Calculated properties

Formula; Functional; Remark; Splitting to the next level [meV]
Mg-doped GaP (3×10¹⁵ cm⁻³) under +0.6% strain; effective-mass theory with HSE06 parameters and dopant level; the next with an even envelope; 32.6